Calculated properties

At the hybrid DFT (HSE06) level, RbCaCl3 (R3c) shows an a-axis length of 7.632 Å, a c of 18.38 Å, a crystallographic density Dx of 2.492 g/cm³, an average nearest-neighbor distance of 2.847 Å and a min. internuclear distance of 2.726 Å. At the rev-vdW-DF2 level, a 2D form of 1T-TiS2 (layer count 2) shows a cleaving energy of 0.40 J/m2. According to hybrid DFT (HSE06), the (001) surface of InBr2 (Pnna) (10.3 Å film) has an average nearest-neighbor distance of 2.648 Å, a film thickness (nucleus to nucleus) of 9.482 Å and a min. internuclear distance of 2.513 Å. According to DFT-LDA, the (010) surface of InAlSe2 (Cc) (13.0 Å film) has a theoretical bandgap of 1.18 eV. At the DFT-LDA level, the (110) facet of Ti3PN (Cmcm) (12.1 Å thick film) shows a DOS near EF (about ±0.2 eV) of 0.692 states/eV per atom. According to hybrid DFT (HSE06), Sr8SnPbO12 (R-3) has an onset energy of strong light absorption (abs. coeff. 10/μm) of 4.460 eV, a reflectance R at λ = 589 nm of 10.07 %, an optical constant n at 589 nm of 1.930, an Im(ñ) at 589 nm of 0.000, an optical constant n at 193 nm of 2.372 and an Im(ñ) at 193 nm of 0.443. According to OFR2, a neutral missing Te atom (v_Te) (site 2 of 3) in ordered CdSe0.25Te0.75 (Pc) (32-atom simulation cell, with respect to the elemental phases) (remark: doubtful: it includes the strain energy of another functional's geometry) has an energy of formation of 2.51 eV. According to DFT (PBEsol), the (11-20) surface of FeCo2 (P-3m1) (7.9 Å film) has a work function φ of 4.99 eV. According to HSEsol, Cu2CdSiSe3Te (Cm) has a theoretical minimum direct band gap of 1.308 eV. According to PBEsol+DMFT, FeGe2 (I4/mcm) has a maximum dynamically screened moment of a d shell in the paramagnetic state of 0.773 μ_B and a largest equal-time local magnetic moment of any d shell of 1.822 μ_B. At the hybrid DFT (HSE06) level, a 2D form of VMn3Te8 (R-3m) (layer count 2) shows a total magnetic moment per atom of 0.89 μ_B/atom. According to r²SCAN-L, Cd4GaP7 (P1) (dopant pair: middle) (remark: doubtful: it includes the strain energy of another functional's geometry) has a pair binding energy (negative = bound) of -0.225 eV. According to DD-RSH-CAM, MgZn2Se2Te (Imm2) has a theoretical largest eigenvalue gap in the neighborhood of the Fermi level of 2.591 eV and a theoretical occupied-unoccupied gap of 2.591 eV. According to rev-vdW-DF2, Mo2WPt6Ni3 (Cmmm) (remark: doubtful: it includes the strain energy of another functional's geometry) has a formation energy from the elements of -0.23 eV/atom. At the DFT (PBEsol) level, Ta2W5 (R-3m) (remark: without LO-TO splitting) shows a top zone-centre optical mode of 204 cm-1. At the optPBE-vdW level, the (101) surface of TiNi2Si3 (I4/mmm) (11.0 Å film) shows a DOS near EF (about ±0.2 eV) of 0.486 states/eV per atom.